DFT results

gas-phase protolysis MnCp2 + N2H4 → Mn(NH2NH)Cp + CpH / transition-state theory with Eckart tunneling on PBE0-D3(BJ)//ωB97X-D3(BJ) (remark: the same calculation in ωB97M-V missed its lab check on rates; a ground state's spin is unsure) / log₁₀ of the second-order rate constant (cm³ molecule⁻¹ s⁻¹) in the infinite-pressure limit at 100 °C -22.5 / log₁₀ of the second-order rate constant (cm³ molecule⁻¹ s⁻¹) in the infinite-pressure limit at 200 °C -20.7 / log₁₀ of the second-order rate constant (cm³ molecule⁻¹ s⁻¹) in the infinite-pressure limit at 300 °C -19.5 / log₁₀ of the second-order rate constant (cm³ molecule⁻¹ s⁻¹) in the infinite-pressure limit at 400 °C -18.6
gas-phase addition of H$_2$O to OsO$_4$ to form OsO$_3$(OH)$_2$ / transition-state theory with Eckart tunneling on CCSD(T)//ωB97X-D3(BJ) (remark: not checked against measurements; may be far slower at low pressure; its basis overbinds saddles with such heavy atoms, so the barrier is probably too low) / log₁₀ of the second-order rate constant (cm³ molecule⁻¹ s⁻¹) in the infinite-pressure limit at 100 °C -28.7 / log₁₀ of the second-order rate constant (cm³ molecule⁻¹ s⁻¹) in the infinite-pressure limit at 200 °C -25.4 / log₁₀ of the second-order rate constant (cm³ molecule⁻¹ s⁻¹) in the infinite-pressure limit at 300 °C -23.2 / log₁₀ of the second-order rate constant (cm³ molecule⁻¹ s⁻¹) in the infinite-pressure limit at 400 °C -21.5